Task: estimate the PET-OMat-S (machine-learned potential) result for InAl₂PAs₂ (I4̄m2) (3 GPa).
Answer: average κL at room temperature 15.86 W/mK, phonon thermal conductivity perpendicular to the c-axis at room temperature 18.57 W/mK and isotopically pure lattice thermal conductivity κ_pure at room temperature, averaged over x, y and z 15.88 W/mK

Q: What does PET-MAD-S 1.6+D3(BJ) (machine-learned potential) give for CuAu-type CuInS₂ ((001) plane strained biaxially by +1%)?
A: The lowest zone-center optical phonon frequency (negative if imaginary) is 63.12 cm-1.